Computed values

| formula | system | method | remark | result |
|---|---|---|---|---|
| the gas-phase reaction GaEt3 + NH3 → GaEt2(NH2) + C2H6 | - | transition-state theory on ωB97M-V//PBE0-D3(BJ) | not checked against measurements; the barrier from the reactants' complex may be much higher | log10 of the pseudo-first-order rate constant in s⁻¹ at 100 Pa of co-reactant and 200 °C -5.3; log10 of the pseudo-first-order rate constant in s⁻¹ at 100 Pa of co-reactant and 300 °C -3.9; log10 of the pseudo-first-order rate constant in s⁻¹ at 100 Pa of co-reactant and 400 °C -2.9 |
| a-Al2O3/ZnO(11-20) | O atom (bonded to 4 Zn at 1.97 to 1.98 Å; 5.6 Å into the ZnO from the interface) in a stack | PBEsol ΔSCF on HSE06 geometries | atoms' shifts narrowly missed their lab check; one small model of the interface | O 1s binding energy shift relative to the average inside the ZnO layer -0.01 eV; initial-state O 1s CLS (vs. ZnO interior average) -0.01 eV; ΔBE(O 1s) from final-state screening (vs. ZnO interior average) 0.00 eV |
| clean (110)-oriented RuAl surface | Cl atom (in ClSi; bonded to Si) of reacted SiH2Cl2 (split into ClSi (on Ru), 2 × H (on Ru) and Cl (on Al and Ru)), coverage 1.00 per nm² | RPBE ΔSCF on r2SCAN+rVV10 geometries | its lab check passed, but had no case like this; other products may be lower | Cl 2p3/2 core-level binding energy (CLBE, Fermi-level reference, aligned to one measured peak) 199.18 eV |
| gas-phase reaction Cu(iPr-fmd) → Cu + iPr-fmd | iPr-fmd: N,N'-diisopropylformamidinato | ωB97M-V//PBE0-D3(BJ) | not checked against measurements | bond-breaking enthalpy at 298 K 268.8 kJ/mol; reaction Gibbs energy, Δ_rG, at T = 298 K and p = 1 bar 226 kJ/mol; reaction Gibbs energy, Δ_rG, at T = 500 K and p = 1 bar 196 kJ/mol; reaction Gibbs energy, Δ_rG, at T = 700 K and p = 1 bar 166 kJ/mol |